Computed values

With PET-OMat-S (machine-learned potential), we obtain for the (10-10) surface of ReRu (R-3m) (5.5 Å film) a surface energy per unit area of 2.9 J/m2.

With MACE-MPA-0 (machine-learned potential), we obtain for the (10-10) surface of LuS (P63/mmc) (18.8 Å film) a surface energy per unit area of 0.8 J/m2.

Calculations on a (100) slab of orthorhombic NiCuAl2 (Imm2, orthorhombic) (t_film = 5.5 Å) with PET-OMat-S (machine-learned potential) yield a surface energy per unit area of 1.4 J/m2.

Calculations on a (001) slab of rock salt PbSe (Fm-3m, cubic) (t_film = 15.5 Å) with DFT-LDA yield a surface energy per unit area of 0.3 J/m2.

Calculations on the (100) surface of OsRuAl4 (C2/m) (16.7 Å film) with WC (remark: doubtful: it includes the strain energy of another functional's geometry) yield a surface energy per unit area of 1.9 J/m2.

Calculations on the (010) surface of Pd2Al (Pnma) (6.2 Å film) with DFT (PBE) yield a surface energy per unit area of 1.6 J/m2.

Calculations on a (001) slab of marcasite FeTe2 (t_film = 3.8 Å) with DFT (PBEsol) (remark: doubtful) yield a surface energy per unit area of 1.0 J/m2.

Calculations on a (100) slab of tetragonal CaGaN (P4/nmm, tetragonal) (t_film = 7.1 Å) with DFT (PBEsol) yield a surface energy per unit area of 1.2 J/m2.

Calculations on a (001) slab of rock salt RbF (Fm-3m, cubic) (t_film = 17.2 Å) with DFT (PBE) yield a surface energy per unit area of 0.1 J/m2.

Calculations on a (010) slab of orthorhombic GaSbP2 (Ima2, orthorhombic) (t_film = 9.6 Å) with DFT (PBEsol) yield a surface energy per unit area of 0.4 J/m2.

In experiments on Ni (Fm-3m), the mean surface energy is 1.9 J/m² (at high temperature, weighted wire creep). Calculations on the (110) surface of Ni (Fm-3m) (13.5 Å film) with PET-OMat-S (machine-learned potential) yield a surface energy per unit area of 2.4 J/m2.

With DFT (PBEsol), we obtain for the (110) surface of IrNiSi2 (Pmm2) (4.5 Å film) a surface energy per unit area of 1.4 J/m2.